Within LAK on r2SCAN geometries, an O atom (bonded to 3 Ga at 1.88 to 1.99 Å) in amorphous gallium-zinc oxide (2:1 Ga:Zn) (pristine structure from quench run 6) (remark: such values missed their lab check; a learned potential made the glass) is found to have a C_Q (e²qQ/h) of ¹⁷O of 4.49 MHz.
An O atom (bonded to 3 In and 1 Zn; 3.98 Å from the defect) at interstitial H (charge -1; as H on metal; nearest metals In at 1.9 Å, In at 2.2 Å, In at 2.7 Å, In at 2.8 Å and Ga at 2.9 Å) in a-InGaZnO (In:Ga:Zn = 3:2:1) was studied in r²SCAN (remark: such values missed their lab check; a learned potential made the glass; usually not the lowest form at this charge), where its C_Q (e²qQ/h) of ¹⁷O equals 2.01 MHz and its quadrupole asymmetry parameter η equals 0.35.
An O atom (bonded to 3 In and 1 Ga; 3.38 Å from the defect) at an O vacancy holding one H (charge -1; as H on metal; the missing O was bonded to 3 In and 1 Zn; nearest metals Zn at 1.7 Å, In at 1.9 Å, In at 2.0 Å, In at 2.4 Å and Ga at 3.7 Å) in a-InGaZnO (In:Ga:Zn = 2:1:1) was studied in LAK on r2SCAN geometries (remark: such values missed their lab check; a learned potential made the glass; it may ionize in a larger cell; metals trap two of the electrons, and in HSE06 such forms are almost never as stable as charge +1), where its C_Q (e²qQ/h) of ¹⁷O equals -1.96 MHz.
Within r²SCAN, an O atom (bonded to 1 In and 2 Ga; 3.31 Å from the defect) at interstitial H (charge -1; as a hydroxyl; nearest metals Ga at 2.5 Å, In at 2.6 Å, In at 2.6 Å, Ga at 2.6 Å and In at 3.1 Å) in a-InGaZnO (In:Ga:Zn = 3:1:1) (remark: such values missed their lab check; a learned potential made the glass; metals trap two of the electrons, and in HSE06 such forms are almost never as stable as charge +1) is found to have a C_Q (e²qQ/h) of ¹⁷O of 5.04 MHz and a quadrupole asymmetry parameter η of 0.77.
An O atom (bonded to 2 In and 2 Zn at 1.97 to 2.25 Å) in amorphous In-Ga-Zn oxide (In:Ga:Zn = 1:1:4) (defect-free, quenched sample 6) was studied in LAK on r2SCAN geometries (remark: such values missed their lab check; a learned potential made the glass), where its C_Q (e²qQ/h) of ¹⁷O equals -2.25 MHz.
An O atom (bonded to 1 In, 1 Ga and 1 Zn; 3.62 Å from the defect) at interstitial H (charge +1; as a hydroxyl; nearest metals Ga at 2.2 Å, Zn at 2.3 Å, Zn at 2.3 Å, Zn at 2.7 Å and Zn at 2.8 Å) in a-InGaZnO (In:Ga:Zn = 1:3:6) was studied in r²SCAN (remark: such values missed their lab check; a learned potential made the glass; includes a lasting rearrangement of the glass; the sign means little, as η is near 1), where its C_Q (e²qQ/h) of ¹⁷O equals 4.33 MHz and its quadrupole asymmetry parameter η equals 0.94.
An O atom (bonded to 1 In and 2 Ga; 3.62 Å from the defect) at an O vacancy with one H 3.3 Å away (charge -1; as H on metal; the missing O was bonded to 1 In and 2 Ga; the metals nearest to the vacant site are In at 1.5 Å, Ga at 1.7 Å, Ga at 2.7 Å, Ga at 3.5 Å and In at 3.7 Å) in amorphous indium-gallium oxide (1:1 In:Ga) was studied in HSE06 on r2SCAN geometries (remark: such values missed their lab check; a learned potential made the glass; metals trap two of the electrons, and in HSE06 such forms are almost never as stable as charge +1), where its C_Q (e²qQ/h) of ¹⁷O equals 5.75 MHz.
An O atom (bonded to 2 In and 1 Ga; 3.88 Å from the defect) at an O vacancy (charge 0; the missing O was bonded to 4 In; nearest metals In at 1.8 Å, In at 1.9 Å, In at 2.4 Å, In at 2.5 Å and Ga at 3.5 Å) in amorphous indium-gallium oxide (2:1 In:Ga) was studied in HSE06 on r2SCAN geometries (remark: such values missed their lab check; a learned potential made the glass; the sign means little, as η is near 1), where its C_Q (e²qQ/h) of ¹⁷O equals 4.42 MHz.
An O atom (bonded to 1 In, 1 Ga and 2 Zn; 2.81 Å from the defect) at an O vacancy holding one H (charge +1; as H on metal; the missing O was bonded to 2 In and 1 Ga; nearest metals Ga at 1.9 Å, In at 2.3 Å, In at 2.3 Å, Zn at 3.0 Å and In at 3.7 Å) in a-InGaZnO (In:Ga:Zn = 1:2:1) was studied in LAK on r2SCAN geometries (remark: such values missed their lab check; a learned potential made the glass), where its C_Q (e²qQ/h) of ¹⁷O equals 3.86 MHz.
An O atom (bonded to 1 Ga and 2 Zn; to 1 In, 1 Ga and 2 Zn without the defect; 3.01 Å from the defect) at interstitial H (charge +1; as a hydroxyl; nearest metals Ga at 2.3 Å, Ga at 2.5 Å, Ga at 2.5 Å, Ga at 2.9 Å and Zn at 3.0 Å) in a-InGaZnO (In:Ga:Zn = 2:3:1) was studied in LAK on r2SCAN geometries (remark: such values missed their lab check; a learned potential made the glass; includes a lasting rearrangement of the glass; the sign means little, as η is near 1), where its C_Q (e²qQ/h) of ¹⁷O equals -2.89 MHz.
An O atom (bonded to 2 Ga and 1 Zn at 1.82 to 2.06 Å) in a-InGaZnO (In:Ga:Zn = 1:4:1) (pristine structure from quench run 8) was studied in r2SCAN with semicore states (remark: such values missed their lab check; a learned potential made the glass), where its C_Q (e²qQ/h) of ¹⁷O equals 6.05 MHz.
An O atom (bonded to 3 In and 1 Zn; 3.91 Å from the defect) at interstitial H (charge -1; as H on metal; nearest metals Zn at 1.6 Å, In at 1.9 Å, In at 3.1 Å, In at 3.3 Å and Zn at 3.5 Å) in a-InGaZnO (In:Ga:Zn = 2:1:3) was studied in r²SCAN (remark: such values missed their lab check; a learned potential made the glass; usually not the lowest form at this charge), where its C_Q (e²qQ/h) of ¹⁷O equals 2.30 MHz and its quadrupole asymmetry parameter η equals 0.17.
An O atom (neighbours In at 2.05 Å (which has 5 O), In at 2.09 Å (5 O), In at 2.19 Å (5 O); 2.44 Å from the defect) at interstitial H (charge -1; as H on metal; nearest metals In at 1.8 Å, In at 1.9 Å, In at 2.9 Å, In at 3.2 Å and In at 3.3 Å) in amorphous In-Ga oxide (In:Ga = 3:1) was studied in LAK on r2SCAN geometries (remark: such values missed their lab check; a learned potential made the glass; usually not the lowest form at this charge), where its C_Q (e²qQ/h) of ¹⁷O equals 4.56 MHz and its quadrupole asymmetry parameter η equals 0.77.
An O atom (bonded to 3 Ga; 2.19 Å from the defect) at an O vacancy (charge +2; the missing O was bonded to 3 Ga; nearest metals Ga at 2.0 Å, Ga at 2.0 Å, Ga at 2.3 Å, Ga at 2.8 Å and Ga at 3.0 Å) in amorphous indium-gallium oxide (1:5 In:Ga) was studied in r²SCAN (remark: such values missed their lab check; a learned potential made the glass), where its C_Q (e²qQ/h) of ¹⁷O equals -4.46 MHz and its quadrupole asymmetry parameter η equals 0.75.
Within HSE06 on r2SCAN geometries, an O atom (bonded to 4 In; 3.40 Å from the defect) at interstitial H (charge -1; as a hydroxyl; nearest metals In at 2.6 Å, In at 2.7 Å, In at 2.7 Å, In at 2.9 Å and In at 3.5 Å) in glassy In2O3 (remark: such values missed their lab check; a learned potential made the glass; it may ionize in a larger cell; metals trap two of the electrons, and in HSE06 such forms are almost never as stable as charge +1; includes a lasting rearrangement of the glass) is found to have a C_Q (e²qQ/h) of ¹⁷O of 3.02 MHz.
Within HSE06 on r2SCAN geometries, an O atom (bonded to 3 In and 1 Zn; 3.70 Å from the defect) at an O vacancy holding two H (charge 0; as two H on metals; the missing O was bonded to 1 In and 2 Zn; nearest metals Zn at 1.9 Å, In at 2.1 Å, Zn at 2.1 Å, Zn at 2.8 Å and Zn at 3.0 Å) in a-InGaZnO (In:Ga:Zn = 5:1:6) (remark: such values missed their lab check; a learned potential made the glass; includes a lasting rearrangement of the glass) is found to have a C_Q (e²qQ/h) of ¹⁷O of 3.02 MHz.